Computed values

compound & system & method & isotropic component of the boron-11 hyperfine interaction [MHz] & ¹¹B anisotropic hyperfine constant b (A∥ = a + 2b) [MHz] & CQ(¹¹B) [MHz] & net spin within the atom's Voronoi cell [electrons] \\
\hline
zincblende BN & Mg-C pair (Mg_B–C_N), charge -1, spin 1/2, about C3v symmetry, nucleus: B with 4 N at 1.54 to 1.57 Å, 3.73 Å from the atom with the most spin, mean of 3 alike & PBEsol on HSE06 geometries & 6.39 & 1.43 & -0.19 & 0.009 \\